## Ni3PdSi4 (space group P21/m, No. 11), at T = 300 K
r2SCAN results
frequency at 50% cumulative lattice thermal conductivity: 66 cm-1
frequency at 90% cumulative lattice thermal conductivity: 135 cm-1

## CsK2O8P2Sc (space group P-3m1, No. 164), at T = 300 K
r2SCAN results
frequency at 50% cumulative lattice thermal conductivity: 88 cm-1
frequency at 90% cumulative lattice thermal conductivity: 346 cm-1

## Ag3Se2TaTe2 (space group Cmm2, No. 35), at T = 300 K
r2SCAN+rVV10 results
frequency at 50% cumulative lattice thermal conductivity: 18 cm-1
frequency at 90% cumulative lattice thermal conductivity: 43 cm-1

## Cu3NbSe2S2 (space group Cmm2), at 300 K
r2SCAN results
frequency at 50% cumulative lattice thermal conductivity: 43 cm-1
frequency at 90% cumulative lattice thermal conductivity: 65 cm-1

## GaTaO4 (space group Cmmm), at 600 K
r2SCAN results
frequency at 50% cumulative lattice thermal conductivity: 93 cm-1
frequency at 90% cumulative lattice thermal conductivity: 301 cm-1

## Ba3Te2O9 (space group P63/mmc), at 600 K
r2SCAN results
frequency at 50% cumulative lattice thermal conductivity: 52 cm-1
frequency at 90% cumulative lattice thermal conductivity: 347 cm-1

## CaGaS4Sc (space group Imma, No. 74), at T = 600 K
r2SCAN results
frequency at 50% cumulative lattice thermal conductivity: 57 cm-1
frequency at 90% cumulative lattice thermal conductivity: 149 cm-1

## Co3Cr4LaO12 (space group Im-3, No. 204), at T = 300 K
r2SCAN+U results
frequency at 50% cumulative lattice thermal conductivity: 79 cm-1
frequency at 90% cumulative lattice thermal conductivity: 247 cm-1

## BeHgSe2 (space group Pna21, No. 33), at T = 300 K
r2SCAN results
frequency at 50% cumulative lattice thermal conductivity: 23 cm-1
frequency at 90% cumulative lattice thermal conductivity: 113 cm-1

## AlCr4CuTe8 (space group F-43m, No. 216), at T = 300 K
r2SCAN+rVV10 results
frequency at 50% cumulative lattice thermal conductivity: 37 cm-1
frequency at 90% cumulative lattice thermal conductivity: 77 cm-1

## AgCrMnS4 (space group Imma, No. 74), at T = 300 K
r2SCAN results
frequency at 50% cumulative lattice thermal conductivity: 47 cm-1
frequency at 90% cumulative lattice thermal conductivity: 163 cm-1

## Cl4Cs2Pt (space group P4/mmm, No. 123), at T = 300 K
r2SCAN+rVV10 results
frequency at 50% cumulative lattice thermal conductivity: 22 cm-1
frequency at 90% cumulative lattice thermal conductivity: 49 cm-1

## Co4Nb2O9 (space group P-3c1), at 600 K
r2SCAN+U results
frequency at 50% cumulative lattice thermal conductivity: 69 cm-1
frequency at 90% cumulative lattice thermal conductivity: 189 cm-1

## zinc-blende PoZn, at T = 300 K
r2SCAN+rVV10 results
frequency at 50% cumulative lattice thermal conductivity: 27 cm-1
frequency at 90% cumulative lattice thermal conductivity: 50 cm-1

## InSiS3 (space group P-31m), at 300 K
r2SCAN+rVV10 results
frequency at 50% cumulative lattice thermal conductivity: 37 cm-1
frequency at 90% cumulative lattice thermal conductivity: 81 cm-1

## BaMo2O4(PO4)2 (space group P21/c), at 300 K
r2SCAN results
frequency at 50% cumulative lattice thermal conductivity: 52 cm-1
frequency at 90% cumulative lattice thermal conductivity: 245 cm-1